Calculated properties

Calculations on hydrogen interstitial near the heterointerface of an amorphous ZrO2 film on amorphous Al2O3 (1.7 Å deep in the amorphous Al2O3 measured from interface #1, number of bonds: 1 to O for charge +1 e, 1 to Al for charge -1 e) with HSE (remark: one site in one model; a metastable level; the H stays a proton, with its electrons on the stack's own atoms; this method missed its lab check) yield a thermodynamic charge-state transition energy (+1/0) measured from the valence band top of amorphous ZrO2 of 4.59 eV, an energy from the +1/0 transition level up to the amorphous ZrO2 CBM of 0.47 eV, a thermodynamic charge-state transition energy (+1/0) measured from the valence band top of amorphous Al2O3 of 4.59 eV, an energy from the +1/0 transition level up to the amorphous Al2O3 CBM of 0.85 eV, a thermodynamic charge-state transition energy (0/-1) measured from the valence band top of amorphous ZrO2 of 3.03 eV and an energy from the 0/-1 transition level up to the amorphous ZrO2 CBM of 2.03 eV.